First-principles data

Crystal  Space group  Case  Theory  ⟨d(C–Mo)⟩ over 3 Mo neighbors of the defect C [Å]
molybdenite (molybdenum disulphide)  #194  nearest-neighbor C_S–Cl_S pair, 2H phase, experimental lattice constants, charge state -1, C_3v symmetry  RPBE  2.003